First-principles data

Task: estimate the hybrid DFT (HSE06) result for C5H6ClN3 (P21/c, No. 14).
Answer: calculated lowest direct bandgap 4.23 eV and calculated E_g^SOC 4.22 eV

Task: estimate the DFT (r2SCAN) result for Ag2Au3Sb (Cmmm) (remark: metallic, and in good metals electrons carry most of the heat).
Answer: B/G 7.63, v_l 3.07 km/s, transverse sound velocity 1.03 km/s, mean sound velocity v_m 1.17 km/s, T_D 131 K and κ_L,min 0.40 W/(m·K)

Task: estimate the hybrid DFT (HSE06) result for α-silver antimony sulfide (C2/c, No. 15).
Answer: calculated lowest direct bandgap 2.28 eV, calculated E_g^SOC 2.09 eV and calculated spin-orbit-corrected direct band-gap energy 2.24 eV
Measurements on AgSbS2 (C2/c) find a band gap of 1.7 eV (miargyrite).

Q: What does DFT (r2SCAN) give for RhPtCuSn (F-43m, No. 216)?
A: The CIELAB lightness is 75, the a* (CIELAB colour) is 2, the colour coordinate b* is 9 and the chroma C* is 9.

Q: What does r²SCAN shifted to the HSE06 gap give for K3P6N11 (P4132, No. 213)?
A: The static refractive index n(0) is 1.82, the optical permittivity ε_opt is 3.30, the real refractive index (589 nm) is 1.84, the Abbe's number is 48, the direct-transition absorption onset at α = 1 × 10⁴ cm⁻¹ is 6.02 eV and the calculated optical absorption onset relative to E_g is 0.62 eV.

Task: estimate the hybrid DFT (HSE06) result for Ti3Ni4Bi4 (I-42m, No. 121).
Answer: calculated band gap E_g 0.66 eV

Q: What does r²SCAN+rVV10 give for K3Pm2TbS6 (C2/m)?
A: The volume is 26.6 Å³/atom.

Q: What does DFT (r2SCAN) give for Mg3Pd4Ag (R-3m)?
A: The Pd 4d partial density of states at the Fermi level per eV per Pd atom is 0.23 and the Ag 4d partial density of states at the Fermi level per eV per Ag atom is 0.045.

Task: estimate the DFT (r2SCAN) result for Ba2AuAl2 (C2/c, No. 15).
Answer: C44 6.7 GPa, C55 17.1 GPa, C66 14.6 GPa, C15 13.8 GPa, C25 12.2 GPa and C35 -13.8 GPa

Q: What does DFT (r2SCAN) give for LaPtCuGa2 (P4/nmm, No. 129)?
A: The volumetric mass density is 9.36 g/cc.

Q: What does r²SCAN+SOC give for C8H10Cl2N6Zn (C2/c)?
A: The spin splitting ΔE_VB is 0.00 meV, the spin-splitting parameter α of the valence band is 0.00 eV Å, the CB spin splitting is 0.00 meV and the spin-splitting parameter α of the conduction band is 0.00 eV Å.

Task: estimate the r²SCAN+rVV10 result for CuGe2Se4 (P-42m, No. 111).
Answer: shortest Cu–Se bond length 2.39 angstrom and shortest Ge–Se bond length 2.46 angstrom

Task: estimate the r²SCAN+rVV10 result for Cs3PaSe8 (I-42m).
Answer: in-plane (ab) hole effective mass 1.4 m₀ and m_h* (∥ c) 1.9 m₀

Q: What does DFT (r2SCAN) give for Mg3Si2 (C2/c, No. 15)?
A: The C11 is 56.1 GPa, the C12 is 28.5 GPa, the C13 is 56.9 GPa, the C22 is 121 GPa, the C23 is 43.7 GPa and the C33 is 126 GPa.

Q: What does DFT (r2SCAN) give for PdV3O9 (C2/c)?
A: The calculated lowest direct bandgap is 0.51 eV.

Q: What does DFT (r2SCAN) give for Tl2FePd3S6 (P-3m1)?
A: The abs(m_spin) on Fe (SOC) is 2.08 μB.

Q: What does DFT (r2SCAN) give for Pt5P2 (C2/c)?
A: The abs. cross section per particle volume (small sphere in water, 400–700 nm) is 14 μm²/μm³ and the abs. cross section per particle volume (small sphere in water, 700–1350 nm) is 4.5 μm²/μm³.

Task: estimate the r²SCAN+rVV10 result for Fr2Mg2Po3 (C2/m, No. 12).
Answer: ΔE(VB1–VB2) 0.40 eV

Task: estimate the r²SCAN+rVV10 result for C16H12CdCl2N4O2 (C2/c, No. 15).
Answer: C44 3.3 GPa, C55 5.3 GPa, C66 8.3 GPa, C15 5.1 GPa, C25 1.0 GPa and C35 3.0 GPa

Q: What does r²SCAN+U give for La2MoO5 (I4/m, No. 87)?
A: The B/G is 2.33, the v_l is 5.88 km/s, the transverse sound velocity is 3.07 km/s, the mean sound velocity v_m is 3.44 km/s, the T_D is 413 K and the κ_L,min is 1.1 W/(m·K).

Task: estimate the DFT (r2SCAN) result for La10In3Te3 (P-62m, No. 189).
Answer: worst-axis resistivity scaling figure of merit ρ_0 × λ 54.6 ×10⁻¹⁶ Ω m² and transport spin polarization P_t 15 %

Task: estimate the r²SCAN shifted to the HSE06 gap result for LaV3O9 (P21/m, No. 11).
Answer: 589 nm index of refraction with vibration direction nearly normal to (001) 2.13, refractive index along the b axis at 589 nm 2.15 and refractive index for 589 nm light polarised at an angle of 3° to the a-axis 2.28

Task: estimate the hybrid DFT (HSE06) result for CaBiSbO6 (P-31c).
Answer: calculated lowest direct bandgap 3.42 eV, calculated E_g^SOC 3.30 eV and calculated spin-orbit-corrected direct band-gap energy 3.45 eV

Q: What does DFT (r2SCAN) give for IrPdSb (P21/m, No. 11)?
A: The shortest Pd–Sb bond length is 2.60 angstrom and the shortest Ir–Sb bond length is 2.63 angstrom.

Task: estimate the DFT (r2SCAN) result for K3Zr(SO4)F5·H2O (P21/c).
Answer: density-of-states mass of conduction electrons 20 m₀, effective conduction band density of states (300 K) 2.3e+21 cm⁻³, gap to the next-higher conduction band 0.00 eV, hole density-of-states effective mass 30 m₀, hole effective density of states (Nv) at room temperature 4.1e+21 cm⁻³ and ΔE(VB1–VB2) 0.00 eV

Q: What does DFT (r2SCAN) give for NbSiAs (P4/nmm, No. 129)?
A: The bulk modulus B_0 is 160 GPa.

Q: What does r²SCAN+rVV10 give for BiAlS2 (P3m1, No. 156)?
A: The absorptive part of the interband relative permittivity at 0.5 eV is 0.00, the absorptive part of the interband relative permittivity at 0.75 eV is 0.00, the absorptive part of the interband relative permittivity at 1 eV is 0.00, the absorptive part of the interband relative permittivity at 1.25 eV is 0.00, the absorptive part of the interband relative permittivity at 1.5 eV is 0.04 and the absorptive part of the interband relative permittivity at 2 eV is 4.7.

Q: What does DFT (r2SCAN) give for La3Rh2Zn2Si4 (Immm, No. 71)?
A: The density of states at the Fermi level is 0.51 per eV per atom.

Q: What does r²SCAN+rVV10 give for BaSrSb2 (P-62m, No. 189)?
A: The absolute value of eQV_zz/h at the strontium nucleus is 11.7 MHz and the highest Sr NQR frequency is 1.95 MHz.

Q: What does DFT (r2SCAN) give for MnCo3Pt4 (Pmma)?
A: The Mn 3d PDOS per atom integrated over occupied states is 5.6, the Mn 3d-band center vs. E_F (occupied states) is -2.63 eV, the Co 3d PDOS per atom integrated over occupied states is 7.6, the Co 3d-band center vs. E_F (occupied states) is -2.61 eV, the Pt 5d PDOS per atom integrated over occupied states is 9.0 and the Pt 5d-band center vs. E_F (occupied states) is -3.64 eV.

Task: estimate the r²SCAN+U+rVV10 result for MnBr2·4H2O (P21/c, No. 14).
Answer: volume 11.2 Å³/atom

Q: What does DFT (r2SCAN) give for SrTi4N6 (Cmcm, No. 63)?
A: The heat of formation is -1.61 eV per atom.